HSE06 + spin-orbit coupling gives free holes in Cd2ZnTe3 (#9) a S (300 K, doping 1e+18 cm⁻³) of 460 uV/K, a S (300 K, doping 1e+19 cm⁻³) of 267 uV/K, a S (300 K, doping 1e+20 cm⁻³) of 103 uV/K and a S (300 K, doping 1e+21 cm⁻³) of 29 uV/K.

r2SCAN+rVV10 and r2SCAN predicts that Cs2ZnI4 (#62) has a wavenumber of the most intense infrared band of 183 cm^-1, a band strength A of the most intense IR absorption of 85.4 km/mol, a total infrared absorption intensity of 370 km/mol and an ωLO,max of 194 cm^-1.

r2SCAN + spin-orbit coupling gives CuSe2Cl (#14) (remark: The undoped crystal's own electrons and holes change the coefficient by 10 μV/K or more up to 10¹⁸ per cm³ at 600 K and up to 10¹⁹ at 900 K, and the second set's often at heavier doping and lower temperature too. Those values, of which some even have their sign reversed, hang on the gap, and on giving electrons and holes the same relaxation time. r2SCAN usually makes a gap too narrow. HSE06 gives these bands a gap of 1.52 eV) a σ/τ (undoped, 600 K) of 0.0088 ×10¹⁸ per Ω m s and a σ/τ (undoped, 900 K) of 0.14 ×10¹⁸ per Ω m s.

DFT-r2SCAN gives LiCaAlF6 (P-31c) a distance to the convex hull of 0.0 meV atom⁻¹, a cohesive energy Ec of 5.26 eV atom⁻¹ and a ρ_calc of 3.00 g cm⁻³. When LiCaAlF6 (P-31c) is measured, the density is 2.95 g/cm³ (colquiriite, calculated from X-ray cell).

r2SCAN+rVV10 gives Ba2Mg2P3 (#12) (remark: without LO-TO splitting) a top zone-centre optical mode of 397 cm^-1.

r2SCAN+rVV10 gives Mg2CdZn2Se5 (Imm2) (at 300 K) a lattice thermal conductivity (κl) along [100] of 8.0 W/(m·K), a lattice contribution to the b-axis thermal conductivity of 5.0 W/(m·K) and a phonon thermal conductivity parallel to c of 6.6 W/(m·K).

DFT-r2SCAN gives Cu2BS3 (#9) (at 600 K) (remark: metallic, and in good metals electrons carry most of the heat; the lattice part leaves out scattering by electrons, so may be too high) a lattice thermal conductivity (κl) along [100] of 4.6 W/(m·K), a lattice contribution to the b-axis thermal conductivity of 4.1 W/(m·K) and a phonon thermal conductivity parallel to c of 4.5 W/(m·K).

DFT-HSE06 predicts that FeCrF6 (#148) has an ion-clamped dielectric constant of 2.63, an index of refraction of 1.62, a linear birefringence of 0.028, a R (below Eg) of 0.056 and an αel of 8.10 Å³ per formula unit.

DFT-r2SCAN predicts that CaGa2As2O7 (#155) (remark: signs depend on the cell's orientation) has a piezoelectric coefficient e11 of 0.01 C m⁻² and a piezoelectric coefficient e14 of 0.05 C m⁻².

HSE06 + spin-orbit coupling predicts that electrons as charge carriers in ordered In0.875Al0.125As (#216) has a maximum S²σ/τ at 300 K of 0.79 ×10¹⁰ W/(m K² s), a maximum S²σ/τ at 600 K of 2.2 ×10¹⁰ W/(m K² s) and a maximum S²σ/τ at 900 K of 4.0 ×10¹⁰ W/(m K² s).

r2SCAN + spin-orbit coupling predicts that electrons as charge carriers in Tl2SnCl6 (#225) has a maximum S²σ/τ at 300 K of 2.7 ×10¹⁰ W/(m K² s), a maximum S²σ/τ at 600 K of 7.3 ×10¹⁰ W/(m K² s) and a maximum S²σ/τ at 900 K of 13 ×10¹⁰ W/(m K² s).

r2SCAN+U predicts that MnAl2TeO8 (#65) has a mean Mn on-site force constant of 490 N/m, a mean Al on-site force constant of 286 N/m, a mean Te on-site force constant of 765 N/m and a mean O on-site force constant of 284 N/m.

r2SCAN+U+rVV10 predicts that K2Mn3Cl8 (#12) has a √⟨u²⟩ per Cartesian component for K at 0 K of 0.067 angstrom, a √⟨u²⟩ per Cartesian component for Mn at 0 K of 0.054 angstrom and a √⟨u²⟩ per Cartesian component for Cl at 0 K of 0.063 angstrom.

r2SCAN+U predicts that TlCrP2O7 (P21/c) (at 300 K) has a lattice contribution to the thermal conductivity of 1.5 W/(m·K), an isotopically pure κph of 1.5 W/(m·K), a phonon thermal conductivity κph in grains of size 100 nm of 1.3 W/(m·K), a phonon thermal diffusivity of 0.71 mm²/s, a CV of 2.05 MJ/(m³ K) and a specific-heat-weighted anharmonic phonon linewidth in percent of frequency of 2.7.

DFT-r2SCAN predicts that Sn3GeO5 (#4) (remark: signs depend on the cell's orientation) has a d14 coefficient of -16.9 pC/N, a d16 coefficient of 4.8 pC/N, a d21 coefficient of 3.8 pC/N, a d22 coefficient of -3.5 pC/N, a d23 coefficient of 1.3 pC/N and a d25 coefficient of 0.4 pC/N.

DFT-r2SCAN predicts that Cu3NbSe2S2 (#35) (at 300 K) has a phonon thermal conductivity in the a direction inside one 100 nm grain of 2.9 W/(m·K), a κL ∥ b (within one 100 nm grain) of 2.9 W/(m·K) and a single-grain lattice thermal conductivity κl (c axis, 100 nm grain) of 2.8 W/(m·K).

HSE06 + spin-orbit coupling predicts that AlSiSe (#166) has a σ/τ (undoped, 900 K) of 0.00020 ×10¹⁸ per Ω m s.

PBEsol + spin-orbit coupling predicts that MgPd6Bi (#123) has a ħω_max of 32 meV.

r2SCAN + spin-orbit coupling predicts that electrons as charge carriers in Mg4ZrN4 (#2) has a maximum S²σ/τ at 300 K of 2.7 ×10¹⁰ W/(m K² s), a maximum S²σ/τ at 600 K of 7.3 ×10¹⁰ W/(m K² s) and a maximum S²σ/τ at 900 K of 13 ×10¹⁰ W/(m K² s).

DFT-r2SCAN predicts that KSi2BO6 (#19) has an elastic tensor component C44 of 42.2 GPa, an elastic tensor component C55 of 53.8 GPa and an elastic tensor component C66 of 46.4 GPa.

DFT-r2SCAN predicts that Ti2AlC (#160) has a bulk resistivity at room temperature of 14.0 μΩ cm. When Ti2AlC (P63/mmc) is measured, the resistivity is 39 μΩ cm (300 K).

r2SCAN+rVV10 predicts that Dy2CdTe4 (#227) (remark: 4f levels left out) has a distance to the convex hull of 22 meV atom⁻¹, a ρ_calc of 6.44 g cm⁻³ and a spin-orbit-corrected formation energy per atom of -1.306 eV atom⁻¹.

r2SCAN + spin-orbit coupling gives Rb3Au3Sb2 (#166) (remark: The undoped crystal's own electrons and holes change the coefficient by 10 μV/K or more up to 10¹⁸ per cm³ at 900 K, and the second set's often at heavier doping and lower temperature too. Those values hang on the gap, and on giving electrons and holes the same relaxation time. r2SCAN usually makes a gap too narrow. HSE06 gives these bands a gap of 1.46 eV) a σ/τ (undoped, 900 K) of 0.0069 ×10¹⁸ per Ω m s.

r2SCAN + spin-orbit coupling predicts that ordered Ga0.5Al0.5Sb (#122) (remark: The undoped crystal's own electrons and holes change the coefficient by 10 μV/K or more up to 10¹⁸ per cm³ at 900 K, and the second set's often at heavier doping and lower temperature too. Those values hang on the gap, and on giving electrons and holes the same relaxation time. r2SCAN usually makes a gap too narrow. HSE06 gives these bands a gap of 1.23 eV) has a S (undoped, 600 K) of -268 uV/K and a S (undoped, 900 K) of -187 uV/K.

HSE06 + spin-orbit coupling gives holes in Sb2SeS2 (Pnma) a S (300 K, doping 1e+18 cm⁻³) of 362 uV/K, a S (300 K, doping 1e+19 cm⁻³) of 184 uV/K, a S (300 K, doping 1e+20 cm⁻³) of 65 uV/K and a S (300 K, doping 1e+21 cm⁻³) of 48 uV/K.

DFT-r2SCAN gives MnCu3 (Pm-3m) a pressure coefficient dω/dp of the highest optical phonon of 3.8 cm-1/GPa, a mode Grüneisen parameter γ(ω_max) of 2.03, a minimum phonon Gruneisen parameter with a low-frequency cutoff of 50 cm-1 of 1.88 and a K0 of 136 GPa.

DFT-HSE06 predicts that Ba2EuTaO6 (R-3) has an ion-clamped dielectric constant of 4.15, an index of refraction of 2.04, a linear birefringence of 0.016, a R (below Eg) of 0.117 and an αel of 18.9 Å³ per formula unit.

r2SCAN and r2SCAN+rVV10 predicts that Ba2Ca2SbAsO (#107) (remark: signs depend on the cell's orientation) has an electronic part of the linear electro-optic coefficient r13 of 0.85 pm/V, an electronic part of the linear electro-optic coefficient r33 of -0.20 pm/V and an electronic part of the linear electro-optic coefficient r51 of 1.05 pm/V.

r2SCAN+rVV10 gives Rb2PtSe2 (#71) a first-neighbor distance r(Pt–Se) of 2.49 angstrom and a first-neighbor distance r(Rb–Se) of 3.45 angstrom.

DFT-r2SCAN gives olivine-type NaSmGeO4 (at 300 K) a median mean free path of heat-carrying phonons of 29 nm, a median vg of heat-carrying phonons of 2.6 km/s and a median relaxation time of heat-carrying phonons of 10 ps.

HSE06 + spin-orbit coupling predicts that electrons as charge carriers in KBe2(BO3)F2 (#167) has a S (300 K, doping 1e+18 cm⁻³) of -424 uV/K, a S (300 K, doping 1e+19 cm⁻³) of -232 uV/K and a S (300 K, doping 1e+20 cm⁻³) of -77 uV/K.

r2SCAN + spin-orbit coupling gives CaSc2Se4 (#10) (remark: The undoped crystal's own electrons and holes change the coefficient by 10 μV/K or more up to 10¹⁸ per cm³ at 900 K, and the second set's often at heavier doping and lower temperature too. Those values hang on the gap, and on giving electrons and holes the same relaxation time. r2SCAN usually makes a gap too narrow. HSE06 gives these bands a gap of 1.42 eV) a S (undoped, highest-σ direction, 600 K) of -215 uV/K, a S (undoped, highest-σ direction, 900 K) of -179 uV/K, a 600 K undoped thermopower along the axis of second-highest σ of 121 uV/K, a 900 K undoped thermopower along the axis of second-highest σ of 24 uV/K, a thermopower S at 600 K (undoped, direction of third-highest electrical conductivity) of 25 uV/K and a thermopower S at 900 K (undoped, direction of third-highest electrical conductivity) of -55 uV/K.